Simulation summary

1. trigonal Rb3Na2PbF9 (rubidium sodium lead fluoride) (#164): DFT-r2SCAN electron effective mass for density of states calculations 1.5 m_e, electron effective density of states (Nc) at 300 K 4.6e+19 per cm³, gap to the next-higher conduction band 4.84 eV, hole effective mass m_h* 8.3 m_e, m*_DOS,h 18 m_e, N_v at 300 K 1.9e+21 per cm³
2. tetragonal SrMgCuSi2 (strontium magnesium copper silicide) (#119): DFT-r2SCAN interband ε_2 at 0.5 eV 6.1, interband ε_2 at 0.75 eV 8.8, interband ε_2 at 1 eV 7.3, interband ε_2 at 1.25 eV 9.0, interband ε_2 at 1.5 eV 14, interband ε_2 at 2 eV 14
3. CsUF6 (R-3): r2SCAN+U shifted to the HSE06 gap long-wavelength refractive index 1.54, clamped-ion dielectric permittivity ε(∞) 2.37, n at 589 nm 1.55, static electronic birefringence 0.021, birefringence value (Δn) at λ = 589 nm 0.022, Abbe number (ν_d) 58
4. orthorhombic SrAgPaS4 (strontium silver protactinium sulfide) (#74): r2SCAN+rVV10 shifted to the HSE06 gap theoretical onset energy in excess of the band gap E_g 0.13 eV, optical absorption edge at 10 μm⁻¹ (direct transitions only) 2.31 eV, direct optical absorption coefficient α at λ = 589 nm 5.0 per μm, ideal solar conversion efficiency of a 0.5 micron thick PV cell without phonon-assisted absorption 21.5 %